DFT results

Formula & Case & Theory & Remark & Result \\
\hline
Si(100)-(2×1), with one H on each dimer atom & reaction Si-H* + HfCl4 → Si-HfCl3* + HCl, 1.18 nm² cell & rev-vdW-DF2//r²SCAN+rVV10 & r2SCAN+rVV10 missed its lab check on barriers & ΔE‡ (from the adsorbed state) 1.64 eV; transition-state level, with the zero of energy at the separated reactants 1.22 eV \\
amorphous SiO$_2$ with 4.1×10¹⁴ F atoms/cm² & ligand transfer F* + SiCl2(CH3)2 → Cl* + SiFCl(CH3)2, which hands Cl to a top Si atom (originally bonded to 3 O and 1 F), surface unit cell of 1.45 nm² & r²SCAN+rVV10 & this method missed its lab check on barriers; one patch of a glass that a learned potential made & ΔE‡ relative to the adsorbed state 1.89 eV; relative energy of the transition state, with the separated reactants as zero 1.34 eV; reverse activation barrier relative to the adsorbed products 1.52 eV; effective barrier including desorption, defined as the largest rise from any state to a later state 1.89 eV \\
Cl-covered Si(001)-2×1 & reaction PH3(g) + Cl* → PH2* + HCl(g) (exchange with a surface group; the two bonds swap partners) at a surface Ge atom next to Ge, 2.36 nm² cell & r²SCAN+rVV10 & not checked against measurements & transition-state energy relative to the adsorbed state 0.66 eV; ΔE‡ measured from the infinitely separated reactants 0.53 eV; reverse barrier from an intermediate 0.26 eV \\
(0001) surface of β-Si$_3$N$_4$ terminated by NH$_2$ (6.0 nm⁻²) and NH (6.0 nm⁻²) & etch step (*N)2(*NH)SiH + HF(g) + H2O(g) → (*N)2SiHF···*NH2 + H2O(g) (HF adding across the Si-N back bond (to *NH), with H2O as the proton's relay), 1.50 nm² supercell & RPBE//r²SCAN+rVV10 & r2SCAN+rVV10 missed its lab check on barriers & intrinsic activation barrier (referenced to the adsorbed reactants) 1.02 eV; transition-state energy minus the sum of the isolated reactant energies 0.57 eV; E$_a$,rev (from adsorbed products) 0.39 eV; overall reaction barrier, taken as the greatest climb from any state to a later one on the energy profile including desorption 1.02 eV \\